Calculated properties

Calculations on I-42d MgGeP2(001) on F-43m CuBr(100) with r2SCAN+rVV10 with dielectric-dependent hybrid r2SCAN band edges (remark: not checked against measurements) yield a VBO (MgGeP2 relative to CuBr) of -0.35 eV and a CBO (MgGeP2 relative to CuBr) of -0.76 eV.